First-principles data

Calculations on a sheet of P2Te2S with hybrid DFT (HSE06) yield an electron affinity of 3.71 eV.